| Compound | Symmetry | Functional | r2SCAN frequency of the lowest optical mode at Γ (negative values denote imaginary frequencies) [cm-1] | Maximum Γ-point phonon frequency ω_max (r²SCAN, no non-analytic term correction) [cm-1] | Lowest r2SCAN vibrational frequency among modes that double the unit cell (negative for an imaginary mode) [cm-1] | Largest-magnitude imaginary frequency in the r2SCAN phonon spectrum (shown as negative, 0 if none) [cm-1] | Highest phonon frequency calculated with r2SCAN [cm-1] | Average phonon frequency (r2SCAN) [cm-1] |
|---|---|---|---|---|---|---|---|---|
| Nb2CuZn2Al | C2/m | r2SCAN, harmonic | 107 | 420 | 111 | 0 | 420 | 198 |
| tetragonal Sr2Sc7Hf2In3C3O2 | #99 | r2SCAN, harmonic | 49 | 597 | 19 | 0 | 668 | 238 |